Crystal	Symmetry	Functional	Remark	Result
Cr3Ni3Pd	I4/mmm	r2SCAN	-	ρ 8.43 g/cc; energy above the convex hull of competing phases 37 meV/atom; atomisation energy per atom 4.08 eV atom⁻¹; DOS at EF 0.95 per eV per atom
β-BeO	-	the RPA on two polymorphs	-	random phase approximation correction to the energy above the starting structure 0.0 meV/atom; RPA energy relative to the starting structure 0.0 meV/atom; RPA lowering of the energy relative to the starting structure 0.0 meV/atom
trigonal Nb4V3Mn11 (0001) surface	P-3m1, no. 164	PBEsol	-	WF 3.4 eV
monoclinic FeTiO3F	Pc, no. 7	a test of r2SCAN+U's magnetic order (no splitting calculated)	not an altermagnet	mean AM spin splitting at the HSE06 level 0.000 eV
monoclinic W2Al4Si (114) surface	C2/m, no. 12	r2SCAN	-	γ_surf 1.9 J m⁻²
tetragonal Cs4(OH)I3	P4mm, no. 99	r2SCAN	-	formation energy from the elements -1.6 eV atom⁻¹
tetragonal Si2BP	I-42d, no. 122	derived from VASP (r2SCAN) and from the RPA on formation and cohesion (on r2SCAN's orbitals)	-	abs(ΔEf(RPA) − ΔEf(DFT)) 0.02 eV atom⁻¹
Cr2IrSe5	C2/m	r2SCAN+rVV10	-	ρ 7.27 g/cc; atomisation energy per atom 4.16 eV atom⁻¹; DOS at EF 0.231 per eV per atom